Calculated properties

According to DD-PBE0 + transition-state theory with r²SCAN prefactors, vacant O site in amorphous Ga–Zn oxide (Ga:Zn = 1:1) (N = 162 atoms, sample 5) (remark: a learned potential made the glass; not checked against measurements; the highest saddle's energy is only estimated; a lower path may be missing) has an Arrhenius E$_{a}$ of defect diffusivity D, charge +2, 100–400 °C of 1.55 eV and a log D$_{0}$ (base 10, D$_{0}$ in cm²/s) from the Arrhenius relation D = D$_{0}$ exp(-E$_{a}$/kT), q = +2, 100 to 400 °C of -1.5.
According to DD-PBE0 + transition-state theory with r²SCAN prefactors, interstitial hydrogen in amorphous gallium zinc oxide (Ga:Zn = 1:5) (N = 150 atoms, sample 3) (remark: a learned potential made the glass; the activation energy is too high, to judge by measurements) has an Arrhenius E$_{a}$ of defect diffusivity D, charge +1, 100–400 °C of 1.01 eV and a log D$_{0}$ (base 10, D$_{0}$ in cm²/s) from the Arrhenius relation D = D$_{0}$ exp(-E$_{a}$/kT), q = +1, 100 to 400 °C of -1.4.
According to HSE06 + transition-state theory with r²SCAN prefactors, interstitial hydrogen in amorphous indium zinc oxide (In:Zn = 1:1) (N = 162 atoms, sample 6) (remark: a learned potential made the glass; the activation energy is too high, to judge by measurements; the highest saddle's energy is only estimated) has an Arrhenius E$_{a}$ of defect diffusivity D, charge +1, 100–400 °C of 1.01 eV and a log D$_{0}$ (base 10, D$_{0}$ in cm²/s) from the Arrhenius relation D = D$_{0}$ exp(-E$_{a}$/kT), q = +1, 100 to 400 °C of -2.3.
According to HSE06 (relaxed in HSE06) + transition-state theory with r²SCAN prefactors, interstitial hydrogen in amorphous indium gallium oxide (In:Ga = 1:1) (N = 180 atoms, sample 4) (remark: a learned potential made the glass; the activation energy is too high, to judge by measurements; the highest saddle's energy is only estimated) has an Arrhenius E$_{a}$ of defect diffusivity D, charge +1, 100–400 °C of 1.28 eV and a log D$_{0}$ (base 10, D$_{0}$ in cm²/s) from the Arrhenius relation D = D$_{0}$ exp(-E$_{a}$/kT), q = +1, 100 to 400 °C of -1.2.
According to r²SCAN + transition-state theory, O vacancy in amorphous In–Ga–Zn–O with a cation ratio In:Ga:Zn of 1:3:2 (N = 168 atoms, sample 6) (remark: a learned potential made the glass; not checked against measurements) has an Arrhenius E$_{a}$ of defect diffusivity D, charge +2, 100–400 °C of 1.72 eV and a log D$_{0}$ (base 10, D$_{0}$ in cm²/s) from the Arrhenius relation D = D$_{0}$ exp(-E$_{a}$/kT), q = +2, 100 to 400 °C of -2.9.
At the HISS + transition-state theory with r²SCAN prefactors level, vacant O site in amorphous In–Zn oxide (In:Zn = 1:2) (N = 156 atoms, sample 4) (remark: a learned potential made the glass; not checked against measurements) shows an Arrhenius E$_{a}$ of defect diffusivity D, charge +2, 100–400 °C of 1.07 eV and a log D$_{0}$ (base 10, D$_{0}$ in cm²/s) from the Arrhenius relation D = D$_{0}$ exp(-E$_{a}$/kT), q = +2, 100 to 400 °C of -2.8.
According to HSE06 + transition-state theory with r²SCAN prefactors, H interstitial defect in a low-density amorphous InGaZnO$_{4}$ network (5.24 g cm⁻³) (N = 168 atoms, sample 1) (remark: a learned potential made the glass; the activation energy is too high, to judge by measurements) has an Arrhenius E$_{a}$ of defect diffusivity D, charge +1, 100–400 °C of 1.21 eV and a log D$_{0}$ (base 10, D$_{0}$ in cm²/s) from the Arrhenius relation D = D$_{0}$ exp(-E$_{a}$/kT), q = +1, 100 to 400 °C of -1.2.
At the HSE06 + transition-state theory with r²SCAN prefactors level, interstitial hydrogen in amorphous gallium zinc oxide (Ga:Zn = 2:1) (N = 168 atoms, sample 5) (remark: a learned potential made the glass; the activation energy is too high, to judge by measurements) shows an Arrhenius E$_{a}$ of defect diffusivity D, charge +1, 100–400 °C of 1.09 eV and a log D$_{0}$ (base 10, D$_{0}$ in cm²/s) from the Arrhenius relation D = D$_{0}$ exp(-E$_{a}$/kT), q = +1, 100 to 400 °C of -2.4.
According to HISS + transition-state theory with r²SCAN prefactors, vacant O site in amorphous In–Ga oxide (In:Ga = 1:5) (N = 180 atoms, sample 7) (remark: a learned potential made the glass; not checked against measurements) has an Arrhenius E$_{a}$ of defect diffusivity D, charge +2, 100–400 °C of 1.14 eV and a log D$_{0}$ (base 10, D$_{0}$ in cm²/s) from the Arrhenius relation D = D$_{0}$ exp(-E$_{a}$/kT), q = +2, 100 to 400 °C of -2.8.
According to HSE06 (relaxed in HSE06) + transition-state theory with r²SCAN prefactors, hydrogen interstitial defect in amorphous In-Ga-Zn oxide of metal composition In:Ga:Zn = 4:1:1 (sample average) (remark: a learned potential made the glass; the activation energy is too high, to judge by measurements) has an Arrhenius E$_{a}$ of defect diffusivity D, charge +1, 100–400 °C of 1.35 eV.
At the HSE06 (relaxed in HSE06) + transition-state theory with r²SCAN prefactors level, interstitial H in amorphous In-Zn oxide (In:Zn = 5:1) (mean over samples) (remark: a learned potential made the glass; the activation energy is too high, to judge by measurements) shows an Arrhenius E$_{a}$ of defect diffusivity D, charge +1, 100–400 °C of 1.17 eV.
At the HISS + transition-state theory with r²SCAN prefactors level, O vacancy in amorphous In–Ga–Zn–O with a cation ratio In:Ga:Zn of 5:1:6 (N = 162 atoms, sample 4) (remark: a learned potential made the glass; not checked against measurements) shows an Arrhenius E$_{a}$ of defect diffusivity D, charge +2, 100–400 °C of 1.27 eV and a log D$_{0}$ (base 10, D$_{0}$ in cm²/s) from the Arrhenius relation D = D$_{0}$ exp(-E$_{a}$/kT), q = +2, 100 to 400 °C of -1.7.